Simulation summary

crystal & symmetry & method & result \\
\hline
CdCuTlS$_{2}$ & I$\bar{4}$m2 & r2SCAN & total magnetic moment per atom 0.0 μB/atom \\
MnLi$_{2}$N$_{2}$ & P$\bar{3}$m1 & r2SCAN+rVV10 & D$_{calc}$ 3.93 g/cc; cohesive energy per atom 3.94 eV atom⁻¹ \\
CrRbF$_{4}$ & P4/mbm & r2SCAN+rVV10 & total magnetic moment per atom 0.0 μB/atom \\
PdNi$_{4}$YP$_{3}$ & Cmcm & r2SCAN & cell volume per atom 14 Å³/atom \\